Simulation summary

marcasite FeTe2 [Pnnm]
functional: PET-OMAD-S (machine-learned potential)
remark: without LO-TO splitting
ω_max(Γ): 263 1/cm

SnSiO4 [I41/a]
functional: DFT (PBEsol)
volume: 9.8 A^3/atom

Zn2Nb [No. 227]
functional: PET-MAD-S 1.6 (machine-learned potential)
compression modulus: 139 GPa

CsCl-type CsBr [Pm-3m]
functional: DFT (PBEsol)
calculated band gap: 4.43 eV
experiment: band gap 7.3 eV (CsCl type, mostly low-temperature values)